r2SCAN gives Rh_Nb in AlB2-type niobium diboride (on 1 of 8 sublattice sites) (remark: doubtful) an energy of substitution of 2.68 eV.

MACE-MPA-0 (machine-learned potential) gives Ta5Pt (C2/m) an average volume per atom of 17.8 Å^3/atom.

PBEsol gives neutral Inᵢ in triclinic Sn₄InNi₂Y₄ (#2) (33 atoms/cell) a near-Fermi-level density of states (DOS, window half-width ≈ 0.4 eV) of 0.510 states/eV per atom.

HSE12 predicts that tetragonal PdTeI(001) (#131) (11.2 Å slab) has an IP of 5.95 eV.

r2SCAN gives Au_Mg (14-fold site) in tetragonal AlAg₄Mg₃ (#139) (doped with 6.67% gold) a near-Fermi-level density of states (DOS, window half-width ≈ 0.4 eV) of 0.235 states/eV per atom.

PET-OMat-S (machine-learned potential) gives trigonal NaKRb₃CsAs₂ (#156) an average volume per atom of 41.1 Å^3/atom.

r2SCAN predicts that Sn_Al (site 1 of 5) in tetragonal Al₅Ru₈Ti₃ (#107) (on 1 of 10 sublattice sites) has an a-axis length of 4.280 Å, a c-axis length of 24.26 Å, an average nearest-neighbor distance at the 8-coordinate dopant site of 2.675 Å and a change in average atomic volume of 1.406 %.

mBEEF predicts that In6Al7 (R-3m) has a near-Fermi-level density of states (DOS, window half-width ≈ 0.4 eV) of 0.384 states/eV per atom.

r2SCAN+D3(BJ) predicts that Pb_Sn in trigonal Sn₂TaS₄Se₂ (#164) (on 1 of 8 sublattice sites) has an a-axis length of 3.630 Å, a c-axis length of 18.12 Å, an average nearest-neighbor distance at the 6-coordinate dopant site of 2.689 Å and a change in average atomic volume of 0.631 %.

SevenNet-l3i5 (machine-learned potential) gives F_O (4-fold site) in fergusonite gadolinium orthotantalate (#15) (on 1 of 16 sublattice sites) an energy of substitution of 1.02 eV.

PBEsol predicts that monoclinic In₂Cu₉Ti (#12) has a near-Fermi-level density of states (DOS, window half-width ≈ 0.4 eV) of 0.531 states/eV per atom.

PBEsol gives Ru_Fe in tetragonal Al₂MnFe (#123) (on 1 of 8 sublattice sites) a near-Fermi-level density of states (DOS, window half-width ≈ 0.4 eV) of 0.860 states/eV per atom, a degree of spin polarisation around EF of -46.92 %, a cell spin magnetic moment of 19.55 μ_B and a largest on-site spin moment of 2.274 μ_B.

HSE06 predicts that Sc6ZnAl5 (Cmmm) has a near-Fermi-level density of states (DOS, window half-width ≈ 0.4 eV) of 0.347 states/eV per atom.

PET-OMat-S (machine-learned potential) gives hexagonal ZnPtSr (#194) a VRH shear modulus G of 20.38 GPa, a VRH-averaged elastic modulus E of 54.80 GPa, a single-crystal elastic constant C11 of 106.6 GPa, a single-crystal elastic constant C12 of 72.13 GPa, a single-crystal elastic constant C13 of 39.74 GPa and a single-crystal elastic constant C33 of 58.44 GPa.

HSE06 gives Ni_Pd (10-fold site) in hexagonal SnPdSc (#190) (on 1 of 12 sublattice sites) a near-Fermi-level density of states (DOS, window half-width ≈ 0.4 eV) of 0.285 states/eV per atom.

PBEsol gives rhombohedral NiPdF₂ (#166) an a-axis length of 2.849 Å, a c-axis length of 21.18 Å, a crystal density of 6.794 g/cm³, an average nearest-neighbor distance of 2.106 Å and a minimum atomic pair distance r_min of 2.025 Å.

BEEF-vdW gives Cd_Ag (next to 6 Ag and 6 Pt) in rhombohedral Ag₃Pt₂ (#166) (on 1 of 21 sublattice sites) (remark: doubtful: it includes the strain energy of another functional's geometry) an energy of substitution of -0.49 eV.

PBEsol gives the (100) surface of Fe4Pt2Pd3 (C2/m) (8.0 Å film) a workfunction of 4.65 eV.

LDA gives Sn_Sb (site 2 of 8) in monoclinic Al₃Ga₅Sb₈ (#8) (on 1 of 24 sublattice sites) (remark: doubtful: it includes the strain energy of another functional's geometry) an energy of substitution of 0.58 eV.

LDA predicts that trigonal AlGaAs₂(112̄0) (#164) (5.6 Å slab) (remark: doubtful: the cell's symmetry or starting geometry may have kept it from a lower structure) has a workfunction of 5.24 eV.

HSE06 gives monoclinic CdMg₂Se₃ (#12) (remark: doubtful: a label or description may not fit the structure that was computed) an energy relative to the composition-weighted average of CdSe and MgSe in their P3121 forms of 28.61 meV atom⁻¹.

PBEsol predicts that Mn_Cr (3-fold site) in cubic Cr₂₃C₆ (#225) (on 1 of 23 sublattice sites) has an energy of substitution of -0.09 eV.

HSE06 gives orthorhombic Ni₃CoFe₂(010) (#65) (10.4 Å slab) a workfunction of 4.40 eV.

PBEsol predicts that Mg5In6Ga (Immm) has a lowest zone-center optical phonon frequency (negative if imaginary) of 51.01 1/cm.

rev-vdW-DF2 predicts that a 2D slab of orthorhombic WSSe (#62) (1 ML) (remark: doubtful: it includes the strain energy of another functional's geometry) has an enthalpy of formation of -0.70 eV per atom.

PBEsol predicts that neutral N_P in orthorhombic Al₃GaN₃P (#38) (64-atom supercell, elemental reference states) has a formation energy E_f of -2.96 eV.

PBEsol gives neutral V_Ge in orthorhombic Si₄GeSn₃ (#38) (32-atom supercell, elemental reference states) a formation energy E_f of 1.59 eV.

DD-r2SCANH gives neutral Ti_Ru in cubic Al₂RuTi (#216) (32 atoms/cell) (remark: doubtful: the moment doesn't fit the electron count, so bands are partly filled on this k-mesh) a computed E_LUMO − E_HOMO of 0.000 eV, a cell spin magnetic moment of 3.5 μ_B and a largest on-site spin moment of 1.207 μ_B.

rVV10 predicts that monoclinic Pt₃TeS₅ (#8) (remark: without LO-TO splitting) has a top zone-centre optical mode of 328 1/cm.

r2SCAN gives neutral V_Mg in monoclinic AuMgRbTe₂ (#12) (30 atoms/cell) a computed largest gap near EF of 1.108 eV and a computed E_LUMO − E_HOMO of 1.053 eV.

r2SCAN gives trigonal NiLaO₆I(112̄0) (#149) (7.8 Å slab) a surface energy γ of 1.22 J/m².

HSE06 gives the (110) surface of TaIrSi (Pnma) (8.1 Å film) a workfunction of 4.54 eV.